| crystal | case | functional | remark | log10 of the upper limit to the rate constant in s⁻¹ at 300 °C in 100 Pa of N$_2$ |
|---|---|---|---|---|
| gas-phase reaction Al(CH3CH(CH2)CH3)2(CH3O) → Al(CH3CH(CH2)CH3)(CH3O) + CH3CH(CH2)CH3 | - | a collision-limit estimate on ωB97M-V//PBE0-D3(BJ) with Lindemann falloff | not checked against measurements | -10.3 |
| gas-phase reaction CH3CH(CH3)CH3 → CH3C(CH3)CH3 + H | - | a collision-limit estimate on r2SCAN-D4//PBE0-D3(BJ) with Lindemann falloff | not checked against measurements | -16.5 |
| gas-phase reaction CHCCHCHCHO → CHCCHCHCO + H | - | a collision-limit estimate on ωB97M(2)//PBE0-D3(BJ) with Lindemann falloff | not checked against measurements | -14.6 |
| gas-phase reaction Si(CH3)3(OC(CH3)(CHC(CH3)(O))) → Si(CH3)3(OC(CH3)(CHCO)) + CH3 | - | a collision-limit estimate on PBE0-D3(BJ) with Lindemann falloff | not checked against measurements | -12.4 |
| gas-phase reaction Al(Me-amd)(C2H5)2 → Al(Me-amd)(C2H5) + C2H5 | Me-amd: N,N'-dimethylacetamidinate | a collision-limit estimate on r2SCAN-D4//PBE0-D3(BJ) with Lindemann falloff | not checked against measurements | -7.2 |
| gas-phase reaction Al(CH3)Br2 → Al(CH3)Br + Br | - | a collision-limit estimate on ωB97M-V//PBE0-D3(BJ) with Lindemann falloff | not checked against measurements | -21.4 |
| the gas-phase reaction NbBr4 → NbBr3 + Br | - | a collision-limit estimate on ωB97M-V//PBE0-D3(BJ) with Lindemann falloff | not checked against measurements | -13.0 |
| the gas-phase reaction Ni(Me-amd)2 → NiH(Me-amd) + CH3NC(CH3)NCH2 | Me-amd: N,N'-dimethylacetamidinate | transition-state theory on ωB97M(2)//ωB97M-V with Lindemann falloff | the same calculation in ωB97M-V missed its lab check on main-group rates; the saddle lies below the separated products; far from the other functionals; a ground state's spin is unsure; a bond opens before this saddle, over an unknown barrier; the products need a change of spin | -8.2 |
| gas-phase reaction Al(CH3)2Cl → Al(CH3)2 + Cl | - | a collision-limit estimate on r2SCAN-D4//PBE0-D3(BJ) with Lindemann falloff | not checked against measurements | -29.8 |
| gas-phase reaction Hdmap → CH3N(CH2)CH3 + CH3CHOH | Hdmap: 1-dimethylamino-2-propanol | a collision-limit estimate on CCSD(T)//PBE0-D3(BJ) with Lindemann falloff | not checked against measurements | -9.8 |
| gas-phase reaction CH3NHCN → CH3 + NHCN | - | a collision-limit estimate on ωB97M-V//PBE0-D3(BJ) with Lindemann falloff | not checked against measurements | -11.9 |
| gas-phase reaction Zn(iPr-amd)(C2H5) → Zn(C2H5) + iPr-amd | iPr-amd: N,N'-diisopropylacetamidinate | a collision-limit estimate on ωB97M-V//PBE0-D3(BJ) with Lindemann falloff | not checked against measurements | -12.7 |